Simulation summary

formula	case	theory	remark	⟨d_bond⟩ in cation layer 7 from the higher-E_vac face [Å]	⟨d_bond⟩ in cation layer 8 from the higher-E_vac face [Å]
free-standing (210) slab of antipolar orthorhombic (Pbca) Hf₀.₅Zr₀.₅O₂ with 8 cation layers	indexed on a 10.0 × 5.2 × 5.1 Å cell, Hf and Zr in alternate planes, with 3 H2O taken up on each face per 73 Å² cell	r2SCAN+rVV10	not checked against measurements; sensitive to the arrangement of H	2.141	2.096